Computed values

[HSE06 on r²SCAN geometries] amorphous InGaZnO4 of low density (4.75 g/cm³), Ga atom (neighbours O at 1.78, 1.88, 1.89 and 1.92 Å; nearest metal Ga at 2.97 Å; 2.87 Å from the defect) at interstitial H (charge +1; as a hydroxyl; nearest metals Ga at 2.3 Å, Ga at 2.6 Å, In at 2.7 Å, Ga at 2.9 Å and Ga at 3.1 Å) (remark: such values missed their lab check; a learned potential made the glass; includes a lasting rearrangement of the glass): nuclear quadrupole coupling constant C_Q of ⁷¹Ga = -22.1 MHz, EFG asymmetry parameter η = 0.22